DFT results

[transition-state theory on rev-vdW-DF2//r2SCAN+rVV10] dehydrated surface of amorphous SiO2 bearing strained, exposed Si centers and 1.4 free OH groups per square nanometer, reaction [C4H9S]* + MoCl5 → Cl* + [C4H9S]MoCl4 at a full inhibitor layer of butanethiol (bound by BuSH → C4H9S* + H*; 0.7 per nm²), 1.45 nm² cell, gas at 10 Pa (remark: not checked against measurements; an unconfirmed saddle; one patch of a glass that a learned potential made; the slab has a lower form; with estimated vibrations): base-10 logarithm of the per-site net rate in s⁻¹ at 250 °C, assuming no competing reactions = -3.0, base-10 logarithm of the per-site net rate in s⁻¹ at 400 °C, assuming no competing reactions = -2.7, base-10 logarithm of the per-site net rate in s⁻¹ at 550 °C, assuming no competing reactions = -2.4